DFT results

r2SCAN+U gives V$_2$Ga$_2$O$_7$ in C2/c a μ$_{0M}$ of 0.18 T.
DFT (r2SCAN) predicts that Pu5Os3 in I4/mcm has a μ$_{0M}$ of 1.68 T and a P(E$_F$) of 69 %.
r2SCAN+U gives WCrO$_4$ in P2$_1$/c a μ$_{0M}$ of 0.72 T.
DFT (r2SCAN) gives Zr3V4Fe2 in P-1 a μ$_{0M}$ of 0.023 T and a P(E$_F$) of -33 %.
DFT (r2SCAN) predicts that In$_4$Co$_5$Fe in P4/mmm has a μ$_{0M}$ of 0.46 T and a P(E$_F$) of 11 %.
r2SCAN+U gives Fr$_3$CeP$_2$O$_8$ in P-3m1 a μ$_{0M}$ of 0.043 T.
r2SCAN+U gives Ba2YCr3O8 in P4/mmm a μ$_{0M}$ of 0.22 T and a P(E$_F$) of -54 %.
DFT (r2SCAN) predicts that ScCs$_2$Te$_3$O$_{12}$ in R-3m has a μ$_{0M}$ of 0.042 T and a P(E$_F$) of -99 %.
DFT (r2SCAN) predicts that Ru$_2$EuSi$_2$ in I4/mmm has a μ$_{0M}$ of 0.94 T and a P(E$_F$) of 51 %.
DFT (r2SCAN) predicts that Ba4RhSb in C2/c has a μ$_{0M}$ of 0.015 T and a P(E$_F$) of -14 %.
r2SCAN+rVV10 predicts that C11H9CeN2O7 in P-1 has a μ$_{0M}$ of 0.037 T.
r2SCAN+U gives CrFeCuO$_4$ in P4$_1$22 a μ$_{0M}$ of 1.12 T.
r2SCAN+rVV10 gives C$_8$H$_8$Cl$_2$CoN$_4$S$_2$ in C2/c a μ$_{0M}$ of 0.11 T.
DFT (r2SCAN) predicts that RuLa$_4$Ge in C2/c has a μ$_{0M}$ of 0.032 T and a P(E$_F$) of -11 %.
DFT (r2SCAN) predicts that MnCr$_4$V$_5$ in P4/mmm has a μ$_{0M}$ of 0.26 T and a P(E$_F$) of -69 %.
r2SCAN+rVV10 predicts that UAgTlSe$_4$ in P-1 has a μ$_{0M}$ of 0.10 T and a P(E$_F$) of 54 %.